Simulation summary

unsupported 10-cation-layer (111) slab cleaved from ferroelectric o-HfO₂ (Pca21), polar along c, added OH⁻/H⁺ ion pairs at 1 per 45 Å² cell, anion on the positive face and cation on the negative
functional: r2SCAN+rVV10
remark: not checked against measurements
distance between cation planes 1 and 2, counting from the positively polarised side: 2.950 Å
distance between cation planes 2 and 3, counting from the positively polarised side: 2.933 Å
distance between cation planes 3 and 4, counting from the positively polarised side: 2.937 Å
distance between cation planes 4 and 5, counting from the positively polarised side: 2.938 Å
distance between cation planes 5 and 6, counting from the positively polarised side: 2.938 Å
distance between cation planes 6 and 7, counting from the positively polarised side: 2.939 Å